Calculations on an O atom (bonded to 1 Ga and 2 Zn; 2.49 Å from the defect) at an O vacancy holding one H (charge +1; as H on metal; the missing O was bonded to 2 Ga and 2 Zn; nearest metals Zn at 1.7 Å, Ga at 1.7 Å, Ga at 2.3 Å, Zn at 2.6 Å and Zn at 3.6 Å) in InGaZnO4 in the amorphous phase with HSE06 on r2SCAN geometries (remark: such values missed their lab check; a learned potential made the glass) yield a ¹⁷O C_Q of 4.39 MHz.